DFT results

InGaZnO4 (amorphous), O atom (bonded to 2 In, 1 Ga and 1 Zn; 3.24 Å from the defect) at interstitial H (charge -1; as a hydroxyl; nearest metals Zn at 2.4 Å, Zn at 2.5 Å, In at 2.6 Å, Zn at 3.0 Å and Ga at 3.4 Å) | r2SCAN meta-GGA (remark: such values missed their lab check; a learned potential made the glass; metals trap two of the electrons, and in HSE06 such forms are almost never as stable as charge +1; the sign means little, as η is near 1) | NQCC C_Q for ¹⁷O -2.42 MHz | quadrupolar asymmetry parameter ηQ 0.98